Simulation summary

Within hybrid DFT (HSE06), Mn on Zr's site in monoclinic ZrO2 (P21/c) (charge +1, spin 2, about C1 symmetry, nucleus: Zr with 7 O at 2.04 to 2.28 Å, 3.14 Å from the atom with the most spin) (remark: not checked against measurements) is found to have a ⁹¹Zr nuclear quadrupole coupling constant (NQCC) of -21.8 MHz and an EFG asymmetry parameter η of 0.23.